crystal & method & remark & shortest bond from adsorbate Si to surface Hf [Å] & shortest bond from adsorbate I to surface Hf [Å] & Br-Si bond length within the adsorbate [Å] & longest Si-I bond length within the adsorbate [Å] \\
\hline
SiBrI2 adsorbed on the Si-terminated HfSi(210) surface (b < c < a) & rev-vdW-DF2 & some starts fell apart, so it may be short-lived & 2.64 & 2.94 & 2.29 & 2.74 \\